Computed values

Sr2ZnPAs, film with its surfaces parallel to the (100) planes, roughly 14 angstroms thick, using the ordered phase's crystallographic axes, outermost phosphorus atoms replaced by antimony / PBEsol / average nearest-neighbor distance: 2.689 Å / thickness excluding van der Waals radii: 13.47 Å / nearest-neighbour separation between a substitutional atom and the host film: 2.607 Å
LaNiSb (space group P63/mmc), (11-20) surface, 4.4 Å film / r2SCAN / average nearest-neighbor distance: 2.588 Å / height difference between the highest and lowest nuclei in the film: 2.920 Å / shortest interatomic contact: 2.512 Å
Hf2Nb2CN2 (space group Imm2), (010) facet, slab thickness = 6.7 Å / r2SCAN / average nearest-neighbor distance: 2.157 Å / height difference between the highest and lowest nuclei in the film: 4.796 Å / shortest interatomic contact: 2.062 Å
SrAgBi (space group R-3m), (11-20) facet, slab thickness = 10.0 Å / PBEsol / average nearest-neighbor distance: 3.027 Å / height difference between the highest and lowest nuclei in the film: 8.134 Å / shortest interatomic contact: 2.854 Å
Mn2ZrWO8 (space group Cmmm), (010) facet, slab thickness = 10.5 Å / r2SCAN (remark: not the ground state) / average nearest-neighbor distance: 1.923 Å / height difference between the highest and lowest nuclei in the film: 9.517 Å / shortest interatomic contact: 1.810 Å
Mn2Fe3Ni2 (space group C2/m), (100) facet, slab thickness = 14.8 Å / PBEsol (remark: not the ground state; doubtful) / average nearest-neighbor distance: 2.371 Å / height difference between the highest and lowest nuclei in the film: 13.98 Å / shortest interatomic contact: 2.322 Å
Pu2Ni2Sn (space group P4/mbm), (100) facet, slab thickness = 10.5 Å / PBEsol (remark: not the ground state) / average nearest-neighbor distance: 2.594 Å / height difference between the highest and lowest nuclei in the film: 9.255 Å / shortest interatomic contact: 2.382 Å
Heusler ErPd2Sn, (110) facet, slab thickness = 7.1 Å / PBEsol / average nearest-neighbor distance: 2.788 Å / height difference between the highest and lowest nuclei in the film: 5.081 Å / shortest interatomic contact: 2.704 Å
SnSSe (space group P2/m), free-standing 2D crystal, 2-layer / HSE06+D3 / average nearest-neighbor distance: 2.606 Å / thickness excluding van der Waals radii: 9.510 Å / mean interlayer distance: 6.296 Å
CoPdSi (space group P4/nmm), (100) facet, slab thickness = 7.0 Å / r2SCAN / average nearest-neighbor distance: 2.293 Å / height difference between the highest and lowest nuclei in the film: 5.391 Å / shortest interatomic contact: 2.225 Å
ZrCuGa (space group P-6m2), (11-20) facet, slab thickness = 4.1 Å / r2SCAN / average nearest-neighbor distance: 2.612 Å / height difference between the highest and lowest nuclei in the film: 2.552 Å / shortest interatomic contact: 2.576 Å
Pd3Te2 (space group Ibam), (010) facet, slab thickness = 10.9 Å / r2SCAN / average nearest-neighbor distance: 2.652 Å / height difference between the highest and lowest nuclei in the film: 8.760 Å / shortest interatomic contact: 2.582 Å
Fe7Co2 (space group P-3m1), (0001) surface, 21.8 Å film / r2SCAN / average nearest-neighbor distance: 2.415 Å / height difference between the highest and lowest nuclei in the film: 21.17 Å / shortest interatomic contact: 2.351 Å
Co2AgSn4 (space group R-3m), (0001) facet, slab thickness = 9.0 Å / r2SCAN / average nearest-neighbor distance: 2.601 Å / height difference between the highest and lowest nuclei in the film: 7.184 Å / shortest interatomic contact: 2.576 Å
WCr (space group Imma), (001) facet, slab thickness = 12.8 Å / r2SCAN / average nearest-neighbor distance: 2.557 Å / height difference between the highest and lowest nuclei in the film: 10.57 Å / shortest interatomic contact: 2.492 Å
ScZrGa4 (space group Imm2), (010) facet, slab thickness = 9.8 Å / r2SCAN / average nearest-neighbor distance: 2.598 Å / height difference between the highest and lowest nuclei in the film: 9.251 Å / shortest interatomic contact: 2.465 Å
YCuP (space group P-6m2), (11-20) facet, slab thickness = 9.7 Å / r2SCAN / average nearest-neighbor distance: 2.468 Å / height difference between the highest and lowest nuclei in the film: 7.813 Å / shortest interatomic contact: 2.233 Å
CaNi4Sn6 (space group I-42m), (001) surface, 4.7 Å film / r2SCAN / average nearest-neighbor distance: 2.624 Å / height difference between the highest and lowest nuclei in the film: 4.023 Å / shortest interatomic contact: 2.546 Å
Co2NiGa3 (space group P-3m1), (10-10) facet, slab thickness = 10.5 Å / PBEsol / average nearest-neighbor distance: 2.393 Å / height difference between the highest and lowest nuclei in the film: 9.368 Å / shortest interatomic contact: 2.289 Å
Pt2Sn5 (space group R-3m), (10-11) facet, slab thickness = 11.7 Å / r2SCAN / average nearest-neighbor distance: 2.745 Å / height difference between the highest and lowest nuclei in the film: 10.70 Å / shortest interatomic contact: 2.690 Å
PtIn5 (space group I4/mcm), (110) facet, slab thickness = 7.0 Å / r2SCAN / average nearest-neighbor distance: 2.827 Å / height difference between the highest and lowest nuclei in the film: 5.493 Å / shortest interatomic contact: 2.780 Å
Hf3VS4Se4 (space group Pm), free-standing 2D crystal, layer count 1 / r2SCAN+D3(BJ) / average nearest-neighbor distance: 2.523 Å / thickness excluding van der Waals radii: 3.164 Å / lattice parameter a: 3.612 Å / cell length b: 12.58 Å
Fe3Co2Pt4Ni (space group Pmm2), (110) facet, slab thickness = 4.3 Å / PBEsol / average nearest-neighbor distance: 2.476 Å / height difference between the highest and lowest nuclei in the film: 2.228 Å / shortest interatomic contact: 2.385 Å
C14 HfFe2 (space group P63/mmc), (10-10) surface, 8.4 Å film / r2SCAN / average nearest-neighbor distance: 2.593 Å / height difference between the highest and lowest nuclei in the film: 7.184 Å / shortest interatomic contact: 2.409 Å
YCuIn (space group P-62m), (10-10) facet, slab thickness = 6.4 Å / r2SCAN / average nearest-neighbor distance: 2.778 Å / height difference between the highest and lowest nuclei in the film: 4.904 Å / shortest interatomic contact: 2.709 Å
TiMo2NbC4 (space group C2/m), (010) facet, slab thickness = 4.6 Å / r2SCAN / average nearest-neighbor distance: 2.070 Å / height difference between the highest and lowest nuclei in the film: 3.204 Å / shortest interatomic contact: 2.023 Å
RuZn2Si, film with its surfaces parallel to the (10-10) planes, roughly 10 angstroms thick, using the ordered phase's crystallographic axes, outermost ruthenium atoms replaced by iron / PBEsol / average nearest-neighbor distance: 2.362 Å / thickness excluding van der Waals radii: 8.733 Å / nearest-neighbour separation between a substitutional atom and the host film: 2.184 Å
Ag4Al5 (space group P-1), (100) facet, slab thickness = 16.1 Å / r2SCAN / average nearest-neighbor distance: 2.721 Å / height difference between the highest and lowest nuclei in the film: 15.17 Å / shortest interatomic contact: 2.660 Å
Cu3Al (space group P6_3/mmc), (10-10) facet, slab thickness = 8.9 Å / r2SCAN / average nearest-neighbor distance: 2.514 Å / height difference between the highest and lowest nuclei in the film: 7.253 Å / shortest interatomic contact: 2.484 Å
YNbIr2Sb2 (space group Pmn2_1), (110) facet, slab thickness = 8.0 Å / r2SCAN / average nearest-neighbor distance: 2.607 Å / height difference between the highest and lowest nuclei in the film: 7.246 Å / shortest interatomic contact: 2.476 Å
Rh2Pd (space group I4/mmm), (100) facet, slab thickness = 6.7 Å / r2SCAN / average nearest-neighbor distance: 2.603 Å / height difference between the highest and lowest nuclei in the film: 5.356 Å / shortest interatomic contact: 2.567 Å
HgSn3SbAs (space group P2_1/m), (100) facet, slab thickness = 8.7 Å / r2SCAN / average nearest-neighbor distance: 2.861 Å / height difference between the highest and lowest nuclei in the film: 6.632 Å / shortest interatomic contact: 2.836 Å